Computed values

Q: What does MS-PBEl give for the (001) surface of MgAg8In2 (C2/m) (12.6 Å film) (remark: doubtful)?
A: The density of states within about 0.2 eV of the Fermi level is 0.318 states/eV per atom.

Task: estimate the r2SCAN+SOC result for the (10-10) surface of Al3RuTa2 (#194) (8.8 Å film).
Answer: density of states within about 0.2 eV of the Fermi level 0.582 states/eV per atom

Task: estimate the HSE result for the (110) surface of Pt8Ru (#139) (17.6 Å film).
Answer: density of states within about 0.2 eV of the Fermi level 1.089 states/eV per atom

Task: estimate the PBEsol+SOC result for RuMnCrSb (#216) (remark: doubtful).
Answer: density of states within about 0.2 eV of the Fermi level 0.450 states/eV per atom, largest spin moment on one atom 3.134 μB and largest orbital moment on one atom, in size 0.026 μB

Q: What does LDA (VWN) give for the (100) surface of SnGa2Pt7 (#139) (4.0 Å film) (remark: doubtful)?
A: The density of states within about 0.2 eV of the Fermi level is 0.584 states/eV per atom.

Task: estimate the r²SCAN result for the (001) surface of Mg5In6Ga (Immm) (6.7 Å film).
Answer: density of states within about 0.2 eV of the Fermi level 0.567 states/eV per atom

Task: estimate the r²SCAN result for a (100) film of ThPd2Ge2 (about 8 Å thick).
Answer: density of states within about 0.2 eV of the Fermi level 0.703 states/eV per atom

Q: What does GGA-PBEsol give for the (101) surface of Fe3Ta2Zr (#123) (11.6 Å film)?
A: The density of states within about 0.2 eV of the Fermi level is 0.831 states/eV per atom, the spin polarisation near the Fermi level is 35.04 % and the largest spin moment on one atom is 0.784 μB.

Q: What does N12 give for the (110) surface of HfPd2Ag (P4/mmm) (12.0 Å film)?
A: The density of states within about 0.2 eV of the Fermi level is 0.421 states/eV per atom.

Q: What does r²SCAN give for the (100) surface of GaCo2Y2 (#65) (7.4 Å film)?
A: The density of states within about 0.2 eV of the Fermi level is 0.654 states/eV per atom, the spin polarisation near the Fermi level is -14.38 % and the largest spin moment on one atom is 1.806 μB.

Q: What does GGA-PBEsol give for the (001) surface of Ba8Au2P (C2/m) (14.8 Å film)?
A: The density of states within about 0.2 eV of the Fermi level is 1.172 states/eV per atom.

Task: estimate the HISS result for Ti6AuAs2 (P-62m).
Answer: density of states within about 0.2 eV of the Fermi level 0.435 states/eV per atom

Q: What does optB88-vdW give for CuPd3Pt2 (#123)?
A: The density of states within about 0.2 eV of the Fermi level is 1.546 states/eV per atom.

Task: estimate the r2SCAN+SOC result for the (001) surface of HfTaC2 (P4/nmm) (9.0 Å film).
Answer: density of states within about 0.2 eV of the Fermi level 0.260 states/eV per atom

Q: What does GGA-PBEsol give for the (010) surface of In4AuPdSr2 (#38) (11.4 Å film) (remark: doubtful)?
A: The density of states within about 0.2 eV of the Fermi level is 0.572 states/eV per atom.

Q: What does MS-PBEl give for a film, in (110) orientation, of In2Pd3Sb (about 12 Å thick (on the ordered crystal's own axes), with Tl for the outermost In)?
A: The density of states within about 0.2 eV of the Fermi level is 0.451 states/eV per atom.